Calculations on Sr_{Ba} in PbHgBa (space group C2/m, No. 12) (25% Sr-doped) with PBEsol yield a density of electronic states g(E) within roughly 0.4 eV on either side of the Fermi level of 0.358 states/eV per atom.